Q: What does PBEsol give for the Mg$_{In}$ defect (site 1 of 2) in Al1 As5 In4 in I$\bar{4}$m2, no. 119 (12.5% Mg-doped)?
A: The theoretical occupied-unoccupied gap is 0.000 eV.

Q: What does LDA give for a sheet of WMoSe2Te2 in Pm (1 layer)?
A: The E$_{vac}$ − E$_{CBM}$ is 3.8 eV.

Task: estimate the r²SCAN result for the (110) surface of TaP in I41md (8.3 Å film).
Answer: ionization potential 4.0 eV

Task: estimate the PBEsol result for the (11$\bar{2}$0) surface plane of Al1 Ga1 P2 in P3m1, no. 156 (9.6-Å-thick slab).
Answer: surface energy per unit area 0.8 J/m2

Q: What does PET-OMat-S (machine-learned potential) give for Nb1 Ta1 Te8 W2 in Pm, no. 6 (remark: doubtful: it relaxed to a cell whose proportions differ from the given one's by over 8%)?
A: The volume per atom is 27 Å³ per atom.

Q: What does WC give for the C$_{N}$ defect in Hf1 N2 Zr1 in P$\bar{6}$m2, no. 187 (12.5% C-doped)?
A: The D(E) averaged from about 0.4 eV below to about 0.4 eV above E$_F$ is 0.249 states/eV per atom.

Q: What does PBE+D3(BJ) give for CsKNa2 in P4/mmm?
A: The volume per atom is 58 Å³ per atom.

Q: What does PBEsol give for the Ag$_{Cd}$ defect in Cd1 Mg1 S1 Se1 in P3m1, no. 156 (1/9 substitution) (remark: doubtful: the moment doesn't fit the electron count, so bands are partly filled on this k-mesh)?
A: The total spin magnetic moment of the cell is 0.775 μ_B and the largest on-site spin moment is 0.126 μ_B.